1. RaSr2I6 (P-31m): r²SCAN clamped-ion permittivity ε∞ computed with the r2SCAN functional 3.20